* ZnLa2Ca (P4/mmm): PBEsol (remark: without LO-TO splitting) highest-frequency Γ mode without LO–TO splitting 143 1/cm
* ScPtPdZn (I-4m2): PBEsol (remark: without LO-TO splitting) highest-frequency Γ mode without LO–TO splitting 263 1/cm